{"compound": "elementary step Ru(acac)2(CO)2(ads) → Ru(acac)(CO)2(ads) + acac(ads) on CH3-precovered Ru(0001) (5.0 CH3/nm²)", "system": "1.59 nm² cell, acac: acetylacetonate", "method": "RPBE//rev-vdW-DF2", "remark": "the clean surface's value is doubtful", "difference in gas-referenced transition-state energy between the covered and clean surfaces (covered − clean) [eV]": 2.19}
{"compound": "reaction Rh(Me-amd)(CO)2* → Rh(CO)2* + Me-amd* on Rh(111) precovered with 10.2 Si per nm²", "system": "1.57 nm² cell, Me-amd: N,N'-dimethylacetamidinate", "method": "r²SCAN+rVV10//rev-vdW-DF2", "remark": "the same calculation in rev-vdW-DF2 missed its lab check on clean surfaces' barriers; the surface itself rearranges; the slab's lower magnetic state isn't used; it binds differently on the clean surface", "difference in gas-referenced transition-state energy between the covered and clean surfaces (covered − clean) [eV]": -0.09}
{"compound": "reaction MoO2(acac)2* + O* → MoO2(acac)* + CH3C(O)2CHC(CH3)O* on Mo(321) precovered with 7.8 O per nm²", "system": "1.67 nm² cell, acac: acetylacetonate", "method": "optB88-vdW//rev-vdW-DF2", "remark": "the same calculation in rev-vdW-DF2 missed its lab check on clean surfaces' barriers; the clean surface was searched harder than the layer; only an estimate, as no saddle converged; it binds differently on the clean surface; the clean surface's cell may differ in width; the clean surface's value is doubtful", "difference in gas-referenced transition-state energy between the covered and clean surfaces (covered − clean) [eV]": 4.13}